DFT results

Task: estimate the r2SCAN+U result for ilmenite-type manganese metastannate.
Answer: spacing between the uppermost valence band and the next one of like spin 0.00 eV

Task: estimate the r2SCAN+U result for cubic FeSr$_{2}$AsO$_{6}$ (Fm$\bar{3}$m).
Answer: spacing between the uppermost valence band and the next one of like spin 0.02 eV

Q: What does r2SCAN+U give for layered lithium chromium oxide?
A: The spacing between the uppermost valence band and the next one of like spin is 0.13 eV.

Task: estimate the r2SCAN+rVV10 result for C12H8CoN4 (C2/c).
Answer: spacing between the uppermost valence band and the next one of like spin 0.19 eV

Task: estimate the DFT (r2SCAN) result for tetragonal CdGdSbO (P4/nmm).
Answer: spacing between the uppermost valence band and the next one of like spin 0.00 eV

Q: What does r2SCAN+U give for Ca4Mn2O7 (Cmce)?
A: The spacing between the uppermost valence band and the next one of like spin is 0.52 eV.

Task: estimate the DFT (r2SCAN) result for tetragonal KCmMo$_{2}$O$_{8}$ (I$\bar{4}$).
Answer: spacing between the uppermost valence band and the next one of like spin 0.03 eV

Q: What does DFT (r2SCAN) give for orthorhombic TcMg$_{2}$O$_{4}$ (Imm2)?
A: The spacing between the uppermost valence band and the next one of like spin is 0.24 eV.

Task: estimate the r2SCAN+U result for triclinic Co$_{2}$GeO$_{3}$ (P$\bar{1}$).
Answer: spacing between the uppermost valence band and the next one of like spin 0.34 eV

Task: estimate the r2SCAN+U result for CsFeBP3O11 (Pnma).
Answer: spacing between the uppermost valence band and the next one of like spin 0.00 eV

Q: What does r2SCAN+U+rVV10 give for CsRb2Mn3Cl9 (R-3m)?
A: The spacing between the uppermost valence band and the next one of like spin is 0.00 eV.

Q: What does r2SCAN+U give for monoclinic TiCoBa$_{2}$O$_{6}$ (C2/m)?
A: The spacing between the uppermost valence band and the next one of like spin is 0.01 eV.

Q: What does r2SCAN+U+rVV10 give for Cs3KV2Br9 (C2/m)?
A: The spacing between the uppermost valence band and the next one of like spin is 0.43 eV.

Task: estimate the DFT (r2SCAN) result for LiAcIrO5 (C2/c).
Answer: spacing between the uppermost valence band and the next one of like spin 0.02 eV

Q: What does r2SCAN+rVV10 give for monoclinic UBi$_{2}$Rb$_{2}$S$_{6}$ (C2/m)?
A: The spacing between the uppermost valence band and the next one of like spin is 0.00 eV.

Task: estimate the r2SCAN+rVV10 result for monoclinic C$_{2}$H$_{8}$Cl$_{3}$MnN (P2$_{1}$/c).
Answer: spacing between the uppermost valence band and the next one of like spin 0.00 eV

Q: What does DFT (r2SCAN) give for monoclinic NpCaLi$_{2}$Se$_{4}$ (P2/m)?
A: The spacing between the uppermost valence band and the next one of like spin is 0.00 eV.

Task: estimate the r2SCAN+U result for Y2MnCrO6 (P21/c).
Answer: spacing between the uppermost valence band and the next one of like spin 0.00 eV

Q: What does r2SCAN+rVV10 give for C₁₀H₁₂CoNO₇P (P1̄, No. 2)?
A: The spacing between the uppermost valence band and the next one of like spin is 0.04 eV.

Task: estimate the DFT (r2SCAN) result for Ru$_{2}$Ho$_{2}$O$_{7}$ pyrochlore.
Answer: spacing between the uppermost valence band and the next one of like spin 0.00 eV

Task: estimate the r2SCAN+U result for monoclinic Mo$_{2}$ScO$_{6}$ (P2$_{1}$).
Answer: spacing between the uppermost valence band and the next one of like spin 0.10 eV

Q: What does r2SCAN+U give for rhombohedral CrLuSr$_{3}$O$_{6}$ (R$\bar{3}$c)?
A: The spacing between the uppermost valence band and the next one of like spin is 0.00 eV.

Q: What does r2SCAN+U give for MgNiGeO4 (Imma)?
A: The spacing between the uppermost valence band and the next one of like spin is 0.21 eV.

Q: What does DFT (r2SCAN) give for monoclinic PtCuBi$_{2}$O$_{6}$ (P2$_{1}$/c)?
A: The spacing between the uppermost valence band and the next one of like spin is 0.01 eV.

Q: What does r2SCAN+U+rVV10 give for monoclinic MoCuRbBr$_{6}$ (C2)?
A: The spacing between the uppermost valence band and the next one of like spin is 0.12 eV.

Task: estimate the r2SCAN+rVV10 result for triclinic PdCuAg$_{2}$Cl$_{6}$ (P1).
Answer: spacing between the uppermost valence band and the next one of like spin 0.01 eV

Task: estimate the DFT (r2SCAN) result for BaRhNbO6 (C2).
Answer: spacing between the uppermost valence band and the next one of like spin 0.01 eV

Q: What does r2SCAN+U give for triclinic Cu$_{2}$MnP$_{2}$O$_{8}$ (P1)?
A: The spacing between the uppermost valence band and the next one of like spin is 0.30 eV.

Q: What does r2SCAN+rVV10 give for monoclinic Zn$_{2}$O$_{2}$F$_{4}$ (C2/m)?
A: The spacing between the uppermost valence band and the next one of like spin is 0.00 eV.

Task: estimate the DFT (r2SCAN) result for rhombohedral IrRh$_{2}$MgO$_{6}$ (R3).
Answer: spacing between the uppermost valence band and the next one of like spin 0.00 eV

Q: What does r2SCAN+U give for Mn3O4F2 (Cm)?
A: The spacing between the uppermost valence band and the next one of like spin is 0.08 eV.

Task: estimate the r2SCAN+rVV10 result for monoclinic NbRb$_{2}$I$_{6}$ (C2/m).
Answer: spacing between the uppermost valence band and the next one of like spin 0.07 eV